Calculated properties

crystal & space group & functional & energy relative to the P6322 structure [meV/atom] \\
\hline
tetragonal silicon dioxide & I4$_1$/amd & GGA-PBEsol & 124.5 \\